* HfNi2Si2 (space group #139), +1% uniaxial deformation along [001]: DFT (PBEsol) density of electronic states g(E) within roughly 0.2 eV on either side of the Fermi level 0.555 states/eV per atom, directionally averaged bare plasma frequency 5.338 eV, free-carrier plasma energy in the ab plane 4.630 eV, bare c-axis plasma frequency ω_p,c 6.529 eV, (ρλ)_avg over directions 9.668 10⁻¹⁶ Ω m², ab-plane ρ × λ 11.80 10⁻¹⁶ Ω m²